Computed values

| formula | case | method | result |
|---|---|---|---|
| gaseous FeCp(SiH3)(CO)2⁻ | doublet, anion of: dicarbonyl(cyclopentadienyl)(silyl)iron | ωB97X-D3(BJ) | min. Fe-C distance (centre to ligand) 1.751 angstrom; longest center-to-ligand Fe–C distance 2.346 angstrom; interatomic distance d(Fe-Si) 2.240 angstrom; angle between two Fe–C bonds 98 deg; min ∠(C–Fe–Cp) 125 deg; greatest angle between the Fe–C and Fe–Cp vectors 129 deg |
| gaseous Fe(allyl)⁻ | quintet, anion of: (allyl)iron | ωB97X-D3(BJ) | min. Fe-C distance (centre to ligand) 2.037 angstrom; longest center-to-ligand Fe–C distance 2.208 angstrom |
| gaseous Fe(dmbd)(CO)2⁻ | doublet, anion of: dicarbonyl(2,3-dimethylbutadiene)iron | ωB97X-D3(BJ) | min. Fe-C distance (centre to ligand) 1.748 angstrom; longest center-to-ligand Fe–C distance 2.115 angstrom; angle between two Fe–C bonds 98 deg; smallest C-Fe-dmbd angle 123 degrees; largest C-Fe-dmbd angle 139 degrees |
| gaseous FeCp⁻ | quintet, anion of: (cyclopentadienyl)iron | ωB97X-D3(BJ) | min. Fe-C distance (centre to ligand) 2.332 angstrom; longest center-to-ligand Fe–C distance 2.472 angstrom |
| gaseous FeCpEt(CO)⁺ | doublet, cation of: carbonyl(cyclopentadienyl)(ethyl)iron | ωB97X-D3(BJ) | min. Fe-C distance (centre to ligand) 1.856 angstrom; longest center-to-ligand Fe–C distance 2.146 angstrom; angle between two Fe–C bonds 86 deg; min ∠(C–Fe–Cp) 125 deg; greatest angle between the Fe–C and Fe–Cp vectors 126 deg |
| gaseous Fe(CO)4(CNMe)⁺ | doublet, cation of: tetracarbonyl(methyl isocyanide)iron | ωB97X-D3(BJ) | min. Fe-C distance (centre to ligand) 1.872 angstrom; longest center-to-ligand Fe–C distance 1.942 angstrom; minimum bond angle θ(C–Fe–C) 88 deg; widest C–Fe–C angle 167 deg |
| gaseous Fe(C4H6)(CO)⁺ | quartet, cation of: (butadiene)(carbonyl)iron | ωB97X-D3(BJ) | min. Fe-C distance (centre to ligand) 1.956 angstrom; longest center-to-ligand Fe–C distance 2.270 angstrom; C-Fe-C4H6 angle 151 degrees |